Simulation summary

A surface Hf atom (bonded to 6 O, and to Cl of the adsorbate; 1.2 Å below the adsorbate-free surface's top heavy atom) beside intact adsorbed BCl3 on bare monoclinic HfO2(001) (coverage 0.95 per nm²) was studied in r²SCAN ΔSCF on r²SCAN+rVV10 geometries (remark: its lab check passed, but had no case like this; the surface is metastable, as it has a lower form; at best metastable, as a reacted form is lower; a bond of the surface opens; less sure for a transition metal in a compound), where its hafnium 4f7/2 core-electron binding energy shift (ΔCEBE) from the same level in the substrate equals 0.29 eV, its initial-state part of BE(Hf 4f7/2) − BE(substrate Hf 4f7/2) equals 0.16 eV and its Hf 4f7/2 final-state shift vs. the substrate line equals 0.13 eV.